| Crystal | Space group | Theory | net spin moment [μB/atom] |
|---|---|---|---|
| K3PaSe4 | Cmcm | r2SCAN+rVV10 | 0.00 |